DFT results

low quartz (SiO2), Ga_{Si}, charge +1, spin 1, about C1 symmetry, nucleus: Si with 4 O at 1.58 to 1.69 Å, 1.69 Å from the atom with the most spin, the higher in isotropic coupling's size of 2 such by r2SCAN on HSE06 geometries (remark: HSE06, which gave the structure, may spread the hole too far; the isotropic part lacks core polarization) -> ²⁹Si isotropic hf coupling (Axx + Ayy + Azz)/3 15.5 MHz, anisotropic HF interaction constant b for ²⁹Si (defined by A∥ = a + 2b) -0.28 MHz